Simulation summary

At the PBEsol level, B$_4$HfSc (Immm) shows an energy of mixing ΔE$_{mix}$ (reference states: HfB$_2$ and ScB$_2$, both in space group P6/mmm) of -18.55 meV per atom, a Hill-averaged Poisson ratio of 0.122, a longitudinal sound velocity v$_l$ (polycrystalline) of 8.535 km s⁻¹, a speed of sound (shear waves, polycrystal) of 5.598 km s⁻¹ and an elastic-constant Debye temperature T$_D$ of 854.1 K.